First-principles data

Compound & System & Method & Remark & Segregation energy from a substitutional site in bulk CuAl2 (negative if bound) [eV] \\
\hline
Mn substituting on the Cu site at the (211) twin interface in the θ phase CuAl2 & substituting for Cu 2.8 Å from the boundary plane, one solute atom per 0.74 nm² & r2SCAN meta-GGA & not checked against measurements & -0.15 \\